DFT-HSE06 run on ZB gallium arsenide, Hf_Ga center, global-minimum configuration found for each charge state (remark: one charge would lose its carrier to a band) finished: ε(0/+1) − Ev = 1.29 eV, dε(+1/0)/dP, referenced to the VBM = -6 meV/GPa, pressure coefficient of EC − ε(+1/0) = 123 meV/GPa
G0W0 from r²SCAN + r²SCAN relaxation energies run on Zn4SeS3 (No. 215), F_Se center, alloy with ordered site occupancies (remark: the host's gap may be too narrow; not converged with the cell's size; not checked against measurements) finished: ε(−1/+1) − Ev = 2.66 eV